Calculated properties

| compound | space group | case | functional | result |
|---|---|---|---|---|
| Hf₃ZnO | Cmcm, no. 63 | - | r2SCAN+rVV10 | volumetric mass density 12.79 g/cm3; decomposition energy ΔEd (compound minus competing phases) 32 meV atom⁻¹; cohesion energy 6.18 eV/atom; density of states at the Fermi level 0.51 per eV per atom |
| Hg₃Sb₂As₄ | C2/c, no. 15 | - | r2SCAN+rVV10 | volumetric mass density 8.14 g/cm3; decomposition energy ΔEd (compound minus competing phases) 44 meV atom⁻¹; cohesion energy 2.19 eV/atom; density of states at the Fermi level 0.13 per eV per atom |
| Cu3Au4In | I4/mmm | - | DFT (r2SCAN) | volumetric mass density 14.43 g/cm3; decomposition energy ΔEd (compound minus competing phases) 33 meV atom⁻¹; cohesion energy 3.55 eV/atom; density of states at the Fermi level 0.30 per eV per atom |
| Zn₂FeAl₃O₈ | R-3m, no. 166 | - | DFT (r2SCAN) | volumetric mass density 4.82 g/cm3; decomposition energy ΔEd (compound minus competing phases) 20 meV atom⁻¹; cohesion energy 5.50 eV/atom |
| RbAu₂In₅ | Immm, no. 71 | - | DFT (r2SCAN) | volumetric mass density 8.35 g/cm3; decomposition energy ΔEd (compound minus competing phases) 16 meV atom⁻¹; density of states at the Fermi level 0.30 per eV per atom |
| Co₈Rh₁₅ZrS₃₂ | Cm, no. 8 | - | DFT (r2SCAN) | volumetric mass density 5.44 g/cm3; decomposition energy ΔEd (compound minus competing phases) 5 meV atom⁻¹; cohesion energy 4.59 eV/atom; density of states at the Fermi level 0.05 per eV per atom |
| NbSe | Fm-3m | no spin | DFT (r2SCAN) | volumetric mass density 7.64 g/cm3; cohesion energy 4.64 eV/atom; density of states at the Fermi level 1.149 per eV per atom |
| GdICl₂ | C2/m, no. 12 | - | r2SCAN+rVV10 | volumetric mass density 4.19 g/cm3; decomposition energy ΔEd (compound minus competing phases) 46 meV atom⁻¹; cohesion energy 4.37 eV/atom |
| Hg₃BeS₄ | I-42m, no. 121 | - | DFT (r2SCAN) | volumetric mass density 6.84 g/cm3; decomposition energy ΔEd (compound minus competing phases) 50 meV atom⁻¹; cohesion energy 2.56 eV/atom |
| CaAgP | P-62m, no. 189 | - | DFT (r2SCAN) | volumetric mass density 4.98 g/cm3; decomposition energy ΔEd (compound minus competing phases) -21 meV atom⁻¹; cohesion energy 3.66 eV/atom |
| CsCu₄Se₃ | P4/mmm, no. 123 | - | DFT (r2SCAN) | volumetric mass density 6.13 g/cm3; decomposition energy ΔEd (compound minus competing phases) 20 meV atom⁻¹; cohesion energy 3.44 eV/atom; density of states at the Fermi level 0.46 per eV per atom |
| Cu₂HgSiTe₃S | Cm, no. 8 | - | DFT (r2SCAN) | volumetric mass density 6.23 g/cm3; cohesion energy 3.05 eV/atom |
| Hg₂BeTe₃ | Imm2, no. 44 | - | r2SCAN+rVV10 | volumetric mass density 7.32 g/cm3; decomposition energy ΔEd (compound minus competing phases) 26 meV atom⁻¹; cohesion energy 2.38 eV/atom |
| Ag₈Hg₁₆PdIn₇Se₃₂ | P1, no. 1 | - | r2SCAN+rVV10 | volumetric mass density 6.97 g/cm3; decomposition energy ΔEd (compound minus competing phases) 54 meV atom⁻¹; cohesion energy 2.60 eV/atom; density of states at the Fermi level 0.08 per eV per atom |
| NaGe₃SbTe₅ | Cm, no. 8 | - | r2SCAN+rVV10 | volumetric mass density 5.80 g/cm3; decomposition energy ΔEd (compound minus competing phases) 34 meV atom⁻¹; cohesion energy 3.09 eV/atom |
| ordered inverse spinel MgIn₂O₄ | P4₁22, no. 91 | - | DFT (r2SCAN) | volumetric mass density 6.04 g/cm3; decomposition energy ΔEd (compound minus competing phases) 27 meV atom⁻¹; cohesion energy 4.69 eV/atom |
| La₂HgO₄ | C2/m, no. 12 | - | DFT (r2SCAN) | volumetric mass density 7.27 g/cm3; decomposition energy ΔEd (compound minus competing phases) -76 meV atom⁻¹; cohesion energy 5.63 eV/atom |
| Sr₂Ge₃ | Cmcm, no. 63 | - | DFT (r2SCAN) | volumetric mass density 4.77 g/cm3; decomposition energy ΔEd (compound minus competing phases) 58 meV atom⁻¹; cohesion energy 3.62 eV/atom; density of states at the Fermi level 0.40 per eV per atom |
| Ca3GeO | Pnma | - | r2SCAN+rVV10 | volumetric mass density 3.36 g/cm3; decomposition energy ΔEd (compound minus competing phases) -26 meV atom⁻¹; cohesion energy 4.49 eV/atom |
| Zn7In16AlO32 | P-43m | - | r2SCANh | volumetric mass density 6.68 g/cm3; decomposition energy ΔEd (compound minus competing phases) 57 meV atom⁻¹ |
| Mg15PdHf8O32 | P1 | - | DFT (r2SCAN) | volumetric mass density 5.60 g/cm3; decomposition energy ΔEd (compound minus competing phases) 116 meV atom⁻¹; cohesion energy 6.19 eV/atom |
| YPdSb | P4/nmm, no. 129 | - | DFT (r2SCAN) | volumetric mass density 7.72 g/cm3; cohesion energy 4.72 eV/atom; density of states at the Fermi level 0.165 per eV per atom |
| BiScTe₃ | R3m, no. 160 | - | r2SCAN+D4 | volumetric mass density 6.50 g/cm3; decomposition energy ΔEd (compound minus competing phases) 24 meV atom⁻¹ |
| Zr₂Ir | I4/mcm, no. 140 | - | DFT (r2SCAN) | volumetric mass density 10.19 g/cm3; decomposition energy ΔEd (compound minus competing phases) 33 meV atom⁻¹; cohesion energy 6.90 eV/atom; density of states at the Fermi level 0.97 per eV per atom |
| Y₆C₃I₂ | C2/m, no. 12 | - | DFT (r2SCAN) | volumetric mass density 5.21 g/cm3; decomposition energy ΔEd (compound minus competing phases) 54 meV atom⁻¹; cohesion energy 5.30 eV/atom; density of states at the Fermi level 0.43 per eV per atom |
| Ba₃Ta₂O₈ | R-3m, no. 166 | - | DFT (r2SCAN) | volumetric mass density 6.59 g/cm3; decomposition energy ΔEd (compound minus competing phases) 51 meV atom⁻¹; cohesion energy 6.68 eV/atom |
| Mn₃SnC | Pm-3m, no. 221 | - | DFT (r2SCAN) | volumetric mass density 7.17 g/cm3; decomposition energy ΔEd (compound minus competing phases) -27 meV atom⁻¹; cohesion energy 4.21 eV/atom; density of states at the Fermi level 0.77 per eV per atom |
| Ba₂SrV₂O₈ | R3m, no. 160 | - | DFT (r2SCAN) | volumetric mass density 4.96 g/cm3; decomposition energy ΔEd (compound minus competing phases) 9 meV atom⁻¹; cohesion energy 6.05 eV/atom |
| Mn₃Co₄Ga | Imm2, no. 44 | - | DFT (r2SCAN) | volumetric mass density 7.99 g/cm3; decomposition energy ΔEd (compound minus competing phases) 87 meV atom⁻¹; cohesion energy 4.05 eV/atom; density of states at the Fermi level 0.49 per eV per atom |
| Ag₂MgSiS₄ | Pc, no. 7 | - | r2SCAN+rVV10 | volumetric mass density 3.84 g/cm3; decomposition energy ΔEd (compound minus competing phases) 16 meV atom⁻¹; cohesion energy 3.94 eV/atom |
| Y₁₅NiGe₁₆O₅₆ | Cm, no. 8 | - | DFT (r2SCAN) | volumetric mass density 5.92 g/cm3; decomposition energy ΔEd (compound minus competing phases) 14 meV atom⁻¹; cohesion energy 6.02 eV/atom |
| CuMg2AlSe4 | Pmn21 | - | DFT (r2SCAN) | volumetric mass density 3.95 g/cm3; decomposition energy ΔEd (compound minus competing phases) 17 meV atom⁻¹; cohesion energy 3.72 eV/atom |